Computed values

HSE06 gives Na2PdF4 (P21/c) a computed band gap of 3.4 eV.